Computed values

| formula | case | method | remark | initial-state O 1s binding-energy shift (relative to its element's mean in the defect-free film) [eV] | initial-state O 1s binding-energy shift (relative to the same atom without the defect) [eV] |
|---|---|---|---|---|---|
| amorphous In-Ga oxide (In:Ga = 1:1) | O atom (of a hydroxyl; neighbours Ga at 2.03 Å (which has 5 O), Ga at 2.10 Å (5 O), In at 2.31 Å (6 O); H at 0.971 Å; 0.97 Å from the defect) at interstitial H (charge +1; as a hydroxyl; nearest metals Ga at 2.5 Å, In at 2.6 Å, Ga at 2.6 Å, Ga at 2.7 Å and In at 2.8 Å) | r²SCAN | not checked against measurements; a learned potential made the glass; includes a lasting rearrangement of the glass; without the cell's charged background, about 0.2 eV higher per unit of positive charge; with the core hole its sign may differ | 0.74 | 0.99 |